compound, symmetry, method, remark, calculated bandgap energy [eV], lab value
BiGaO3, Pcca, HSE06 hybrid DFT, -, 3.09, -
TlC4N4H2, C2/c, HSE06 hybrid DFT, -, 3.98, -
CdBe4Te5, I-4, HSE06 hybrid DFT, -, 2.85, -
ordered GeTe0.25Se0.75, Pmn21, G0W0 with spin-orbit coupling, -, 0.78, -
Ba3Mo2O7, I4/mmm, HSE06 hybrid DFT, -, 1.38, -
Lu2CdSe4, Fd-3m, G0W0 with spin-orbit coupling, -, 1.88, -
LiBa2ReN4, P21/m, DD-r2SCANH with spin-orbit coupling, -, 3.43, -
Ti7ReCo16Ge8, Fm-3m, r2SCAN meta-GGA, -, 0.00, -
HfWO5, C2/c, HSE06 hybrid DFT, -, 4.19, -
NaTb3Se4, Pm-3m, r2SCAN+rVV10, 4f levels left out, 0.00, -
AlVO3, R-3, HSE06 hybrid DFT, -, 3.02, -
MgAlON, Pca21, HSE06 hybrid DFT, -, 4.34, -
CuGa2AsS2, I-4m2, HSE06 hybrid DFT, -, 1.17, -
GeSb2Se4, R-3m, evGW0, -, 0.51, -
zinc blende MgO, -, HSE06 hybrid DFT, -, 5.27, "MgO (rock-salt, Fm-3m): band gap 7.8 eV (approximate)"
Tl3GeTe3, P-1, HSE06 hybrid DFT, -, 1.19, -
NaZn(SO4)F, C2/c, r2SCAN+U, -, 5.32, -
ErMn2Ge2, I4/mmm, vdW-DF-cx, 4f levels left out, 0.00, -
Cs2HfF6, P-3m1, HSE06 hybrid DFT, -, 9.38, -
Mg5HgO6, C2/m, HSE06 hybrid DFT, -, 3.04, -
BaY2PdO5, P4/mbm, HSE06 hybrid DFT, -, 3.91, -
MgBe2N2, P-3m1, HSE06 hybrid DFT, -, 5.40, -
TlAgS, Pnma, HSE06 hybrid DFT, -, 1.37, -
BaCrO4, I41/a, r2SCAN+rVV10, -, 2.91, BaCrO4 (Pnma): band gap 2.63 eV